Simulation summary

Compound & Functional & Shortest bond from adsorbate O to surface Ir [Å] & Shortest bond from adsorbate C to surface Ir [Å] & Shortest bond from adsorbate Si to surface Ir [Å] & Longest C-C bond length within the adsorbate [Å] & Longest C-O bond length within the adsorbate [Å] & O-Si bond length within the adsorbate [Å] \\
\hline
SiOC(CH3)(CHC(CH3)(O)) adsorbed on Ir(111) & rev-vdW-DF2 & 2.10 & 2.17 & 2.30 & 1.52 & 1.48 & 1.66 \\